First-principles data

optB88-vdW on rev-vdW-DF2 geometries gives an ordered monolayer of the phosphonic acid C12H24F3O3P (R-PO(OH)2 → RPO3H* + H*, R = 12,12,12-trifluorododecyl, H* on a surface anion) on clean GaN(101̄0) (2-molecule cell, 4.06 molecules/nm²) (remark: this kind of calculation missed its lab check; such changes were mostly too negative; protons moved, so the layer isn't quite the equation's product) a work function change upon coating (vacuum level shift, no band bending) of 2.09 eV.
BEEF-vdW on rev-vdW-DF2 geometries gives an ordered monolayer of the amine C4H11N (R-NH2 → RNH2*, R = butyl) on clean platinum (111) surface (1-molecule cell, 5 molecules/nm²) (remark: this kind of calculation missed its lab check; such changes were mostly too negative) a work function difference (coated minus uncoated) of -3.57 eV.
optB88-vdW on rev-vdW-DF2 geometries predicts that an ordered monolayer of the phosphonic acid C7H9O3P (R-PO(OH)2 → RPO3H* + ½ H2, R = benzyl) on clean iridium (111) surface (2-molecule cell, 3.93 molecules/nm²) (remark: this kind of calculation missed its lab check; such changes were mostly too negative; noisy by about 0.05 eV) has a work function difference (coated minus uncoated) of -2.22 eV.
r2SCAN+rVV10 on rev-vdW-DF2 geometries predicts that an ordered monolayer of the carboxylic acid C7H5F9O2 (R-COOH → RCOO* + ½ H2, R = 1H,1H,2H,2H-perfluorohexyl) on bare NiAl(110) (3.46 molecules per nm², 2 per cell) (remark: this kind of calculation missed its lab check; such changes were mostly too negative) has a work function difference (coated minus uncoated) of -0.31 eV.
BEEF-vdW on rev-vdW-DF2 geometries predicts that an ordered monolayer of the thiol C12H26S (R-SH → RS* + H*, R = dodecyl, H* on a surface anion) on bare β-Ga2O3(010) (2.91 molecules per nm², 2 per cell) (remark: this kind of calculation missed its lab check; such changes were mostly too negative) has a work function change upon coating (vacuum level shift, no band bending) of -1.20 eV.
optB88-vdW on rev-vdW-DF2 geometries predicts that an ordered monolayer of the phosphonic acid C12H27O3P (R-PO(OH)2 → RPO3H* + H*, R = dodecyl, H* on a surface anion) on bare MgO(100) (3.25 molecules per nm², 2 per cell) (remark: this kind of calculation missed its lab check; such changes were mostly too negative) has a work function change upon coating (vacuum level shift, no band bending) of 1.06 eV.
optB88-vdW on rev-vdW-DF2 geometries gives an ordered monolayer of the thiol C11H25NS (R-SH → RS* + H*, R = 11-aminoundecyl, H* on a surface anion) on TiO₂(101) (anatase, clean surface) (1-molecule cell, 2.58 molecules/nm²) (remark: this kind of calculation missed its lab check; such changes were mostly too negative; protons moved, so the layer isn't quite the equation's product) a work function change upon coating (vacuum level shift, no band bending) of -1.07 eV.
r2SCAN+rVV10 on rev-vdW-DF2 geometries gives an ordered monolayer of the alkene C14H28 (Si-H* + R-CH=CH2 → Si-CH2CH2R*, R = dodecyl) on Si(110), with one H on each top Si atom (4.79 molecules per nm², 2 per cell) (remark: this kind of calculation missed its lab check; such changes were mostly too negative) a work function change upon coating (vacuum level shift, no band bending) of -0.73 eV.